At the r2SCAN level, Cu7Ag [Fm-3m] shows a frequency of the highest phonon mode of 265 cm⁻¹, an average phonon frequency of 157 cm⁻¹, a Debye temperature from the mean lattice vibrational frequency of 302 K, a largest gap in the vibrational density of states (VDOS) of 0 cm⁻¹, a phonon zero-point energy EZP of 29.3 meV atom⁻¹ and a heat capacity per unit mass at constant volume and 298 K of 0.343 J/g·K.
According to r2SCAN+rVV10, tetragonal Ag₂CuSbSe₄ [I4̄2m, No. 121] (remark: may be too low, without LO-TO splitting) has a frequency of the highest phonon mode of 224 cm⁻¹.
At the r2SCAN level, rhombohedral NaSr₃PdO₆ [R3̄c, No. 167] (remark: may be too low, without LO-TO splitting) shows a frequency of the highest phonon mode of 574 cm⁻¹.
At the r2SCAN level, D011 NiAl₃ shows a frequency of the highest phonon mode of 422 cm⁻¹, an average phonon frequency of 246 cm⁻¹, a Debye temperature from the mean lattice vibrational frequency of 472 K, a largest gap in the vibrational density of states (VDOS) of 0 cm⁻¹, a phonon zero-point energy EZP of 45.7 meV atom⁻¹ and a heat capacity per unit mass at constant volume and 298 K of 0.630 J/g·K.
According to r2SCAN, CuMg2V2O8 [P21/c] has a frequency of the highest phonon mode of 963 cm⁻¹, a highest Γ-point LO phonon wavenumber of 963 cm⁻¹, an average phonon frequency of 404 cm⁻¹, a Debye temperature from the mean lattice vibrational frequency of 776 K, a largest gap in the vibrational density of states (VDOS) of 113 cm⁻¹ and a phonon zero-point energy EZP of 75.2 meV atom⁻¹.
According to r2SCAN, hexagonal Ba₃SrTa₂O₉ [P6₃/m, No. 176] has a frequency of the highest phonon mode of 817 cm⁻¹, an average phonon frequency of 287 cm⁻¹, a Debye temperature from the mean lattice vibrational frequency of 550 K, a largest gap in the vibrational density of states (VDOS) of 60 cm⁻¹, a phonon zero-point energy EZP of 53.3 meV atom⁻¹ and a heat capacity per unit mass at constant volume and 298 K of 0.306 J/g·K.
According to r2SCAN, monoclinic Rb₂NaAl₃F₁₂ [P2₁/m, No. 11] has a frequency of the highest phonon mode of 791 cm⁻¹, a highest Γ-point LO phonon wavenumber of 791 cm⁻¹, an average phonon frequency of 315 cm⁻¹, a Debye temperature from the mean lattice vibrational frequency of 604 K, a largest gap in the vibrational density of states (VDOS) of 13 cm⁻¹ and a phonon zero-point energy EZP of 58.6 meV atom⁻¹.
According to r2SCAN, hexagonal WRu₇ [P6̄m2, No. 187] has a frequency of the highest phonon mode of 268 cm⁻¹, an average phonon frequency of 189 cm⁻¹, a Debye temperature from the mean lattice vibrational frequency of 364 K, a largest gap in the vibrational density of states (VDOS) of 0 cm⁻¹, a phonon zero-point energy EZP of 35.2 meV atom⁻¹ and a heat capacity per unit mass at constant volume and 298 K of 0.208 J/g·K.
At the r2SCAN level, trigonal BaHf(PO₄)₂ [P3̄, No. 147] shows a frequency of the highest phonon mode of 1202 cm⁻¹, a highest Γ-point LO phonon wavenumber of 1200 cm⁻¹, an average phonon frequency of 460 cm⁻¹, a Debye temperature from the mean lattice vibrational frequency of 882 K, a largest gap in the vibrational density of states (VDOS) of 344 cm⁻¹ and a phonon zero-point energy EZP of 85.5 meV atom⁻¹.
According to r2SCAN, monoclinic BiGeF₇ [P2₁, No. 4] has a frequency of the highest phonon mode of 680 cm⁻¹, a highest Γ-point LO phonon wavenumber of 675 cm⁻¹, an average phonon frequency of 283 cm⁻¹, a Debye temperature from the mean lattice vibrational frequency of 543 K, a largest gap in the vibrational density of states (VDOS) of 25 cm⁻¹ and a phonon zero-point energy EZP of 52.7 meV atom⁻¹.
According to r2SCAN+U, BiMg2MnO6 [R3] (remark: may be too low, without LO-TO splitting) has a frequency of the highest phonon mode of 633 cm⁻¹.
At the r2SCAN level, AgSnTeO6 [C2/c] shows a frequency of the highest phonon mode of 695 cm⁻¹, a highest Γ-point LO phonon wavenumber of 692 cm⁻¹, an average phonon frequency of 370 cm⁻¹, a Debye temperature from the mean lattice vibrational frequency of 709 K, a largest gap in the vibrational density of states (VDOS) of 65 cm⁻¹ and a phonon zero-point energy EZP of 68.7 meV atom⁻¹.
At the r2SCAN level, Mg2CdZnO4 [I-42m] shows a frequency of the highest phonon mode of 631 cm⁻¹, a highest Γ-point LO phonon wavenumber of 631 cm⁻¹, an average phonon frequency of 345 cm⁻¹, a Debye temperature from the mean lattice vibrational frequency of 662 K, a largest gap in the vibrational density of states (VDOS) of 26 cm⁻¹ and a phonon zero-point energy EZP of 64.1 meV atom⁻¹.
According to r2SCAN+rVV10, In4SnSe8 [R3m] (remark: may be too low, without LO-TO splitting) has a frequency of the highest phonon mode of 237 cm⁻¹.
According to r2SCAN, LiGdCl4 [I41/a] has a frequency of the highest phonon mode of 389 cm⁻¹, a highest Γ-point LO phonon wavenumber of 388 cm⁻¹, an average phonon frequency of 176 cm⁻¹, a Debye temperature from the mean lattice vibrational frequency of 338 K, a largest gap in the vibrational density of states (VDOS) of 30 cm⁻¹ and a phonon zero-point energy EZP of 32.8 meV atom⁻¹.
According to r2SCAN, rhombohedral LaAlO₃ has a frequency of the highest phonon mode of 767 cm⁻¹, an average phonon frequency of 374 cm⁻¹, a Debye temperature from the mean lattice vibrational frequency of 718 K, a largest gap in the vibrational density of states (VDOS) of 11 cm⁻¹, a phonon zero-point energy EZP of 69.6 meV atom⁻¹ and a heat capacity per unit mass at constant volume and 298 K of 0.436 J/g·K.
According to r2SCAN+rVV10, monoclinic Sn₂SiS₄ [P2₁/c, No. 14] has a frequency of the highest phonon mode of 561 cm⁻¹, a highest Γ-point LO phonon wavenumber of 561 cm⁻¹, an average phonon frequency of 213 cm⁻¹, a Debye temperature from the mean lattice vibrational frequency of 408 K, a largest gap in the vibrational density of states (VDOS) of 95 cm⁻¹ and a phonon zero-point energy EZP of 39.6 meV atom⁻¹.
At the r2SCAN level, monoclinic AgGe₂As₃ [Cc, No. 9] (remark: may be too low, without LO-TO splitting) shows a frequency of the highest phonon mode of 279 cm⁻¹.
According to r2SCAN+rVV10, Ba4SrTe5 [R-3m] has a frequency of the highest phonon mode of 151 cm⁻¹, a highest Γ-point LO phonon wavenumber of 151 cm⁻¹, an average phonon frequency of 85 cm⁻¹, a Debye temperature from the mean lattice vibrational frequency of 163 K, a largest gap in the vibrational density of states (VDOS) of 0 cm⁻¹ and a phonon zero-point energy EZP of 15.8 meV atom⁻¹.
At the r2SCAN+rVV10 level, cubic La₂ZnSe₄ [Fd3̄m, No. 227] shows a frequency of the highest phonon mode of 216 cm⁻¹, a highest Γ-point LO phonon wavenumber of 216 cm⁻¹, an average phonon frequency of 117 cm⁻¹, a Debye temperature from the mean lattice vibrational frequency of 225 K, a largest gap in the vibrational density of states (VDOS) of 0 cm⁻¹ and a phonon zero-point energy EZP of 21.8 meV atom⁻¹.
At the r2SCAN level, rhombohedral AgAlS₂ [R3̄m, No. 166] shows a frequency of the highest phonon mode of 497 cm⁻¹, a highest Γ-point LO phonon wavenumber of 497 cm⁻¹, an average phonon frequency of 234 cm⁻¹, a Debye temperature from the mean lattice vibrational frequency of 449 K, a largest gap in the vibrational density of states (VDOS) of 0 cm⁻¹ and a phonon zero-point energy EZP of 43.5 meV atom⁻¹.
At the r2SCAN level, ruarsite (RuAsS) [P21/c] shows a frequency of the highest phonon mode of 447 cm⁻¹, an average phonon frequency of 260 cm⁻¹, a Debye temperature from the mean lattice vibrational frequency of 498 K, a largest gap in the vibrational density of states (VDOS) of 27 cm⁻¹, a phonon zero-point energy EZP of 48.3 meV atom⁻¹ and a heat capacity per unit mass at constant volume and 298 K of 0.313 J/g·K.
According to r2SCAN, K2YF5 [Pnma] has a frequency of the highest phonon mode of 465 cm⁻¹, a highest Γ-point LO phonon wavenumber of 465 cm⁻¹, an average phonon frequency of 218 cm⁻¹, a Debye temperature from the mean lattice vibrational frequency of 418 K, a largest gap in the vibrational density of states (VDOS) of 0 cm⁻¹ and a phonon zero-point energy EZP of 40.5 meV atom⁻¹.
According to r2SCAN, LaBO3 [Pnma] has a frequency of the highest phonon mode of 1389 cm⁻¹, a highest Γ-point LO phonon wavenumber of 1389 cm⁻¹, an average phonon frequency of 485 cm⁻¹, a Debye temperature from the mean lattice vibrational frequency of 931 K, a largest gap in the vibrational density of states (VDOS) of 294 cm⁻¹ and a phonon zero-point energy EZP of 90.2 meV atom⁻¹.
According to r2SCAN, orthorhombic Cu₃VO₆ [Cmc2₁, No. 36] has a frequency of the highest phonon mode of 973 cm⁻¹, a highest Γ-point LO phonon wavenumber of 973 cm⁻¹, an average phonon frequency of 370 cm⁻¹, a Debye temperature from the mean lattice vibrational frequency of 710 K, a largest gap in the vibrational density of states (VDOS) of 114 cm⁻¹ and a phonon zero-point energy EZP of 68.8 meV atom⁻¹.
According to r2SCAN, monoclinic Ag₂TeO₃ [P2₁/c, No. 14] has a frequency of the highest phonon mode of 710 cm⁻¹, an average phonon frequency of 233 cm⁻¹, a Debye temperature from the mean lattice vibrational frequency of 448 K, a largest gap in the vibrational density of states (VDOS) of 219 cm⁻¹, a phonon zero-point energy EZP of 43.4 meV atom⁻¹ and a heat capacity per unit mass at constant volume and 298 K of 0.329 J/g·K.
At the r2SCAN level, orthorhombic Ca₂Ru₂O₇ [Ima2, No. 46] shows a frequency of the highest phonon mode of 833 cm⁻¹, a highest Γ-point LO phonon wavenumber of 821 cm⁻¹, an average phonon frequency of 347 cm⁻¹, a Debye temperature from the mean lattice vibrational frequency of 665 K, a largest gap in the vibrational density of states (VDOS) of 28 cm⁻¹ and a phonon zero-point energy EZP of 64.5 meV atom⁻¹.
At the r2SCAN+rVV10 level, monoclinic BiAlSe [P2₁/m, No. 11] shows a frequency of the highest phonon mode of 391 cm⁻¹, an average phonon frequency of 164 cm⁻¹, a Debye temperature from the mean lattice vibrational frequency of 315 K, a largest gap in the vibrational density of states (VDOS) of 64 cm⁻¹, a phonon zero-point energy EZP of 30.5 meV atom⁻¹ and a heat capacity per unit mass at constant volume and 298 K of 0.221 J/g·K.
According to r2SCAN, cubic RhS₂ [Pa3̄, No. 205] has a frequency of the highest phonon mode of 362 cm⁻¹, an average phonon frequency of 224 cm⁻¹, a Debye temperature from the mean lattice vibrational frequency of 429 K, a largest gap in the vibrational density of states (VDOS) of 30 cm⁻¹, a phonon zero-point energy EZP of 41.6 meV atom⁻¹ and a heat capacity per unit mass at constant volume and 298 K of 0.403 J/g·K.
At the r2SCAN+rVV10 level, TlGeI3 [Pnma] shows a frequency of the highest phonon mode of 171 cm⁻¹, a highest Γ-point LO phonon wavenumber of 171 cm⁻¹, an average phonon frequency of 68 cm⁻¹, a Debye temperature from the mean lattice vibrational frequency of 130 K, a largest gap in the vibrational density of states (VDOS) of 0 cm⁻¹ and a phonon zero-point energy EZP of 12.6 meV atom⁻¹.
According to r2SCAN+rVV10, luzonite-type In₀.₇₅Ga₀.₂₅As [P4̄3m, No. 215] (remark: may be too low, without LO-TO splitting) has a frequency of the highest phonon mode of 250 cm⁻¹.
At the r2SCAN level, rhombohedral YAg₆F₁₂ [R3̄, No. 148] (remark: has imaginary modes; may be too low, without LO-TO splitting) shows a frequency of the highest phonon mode of 492 cm⁻¹.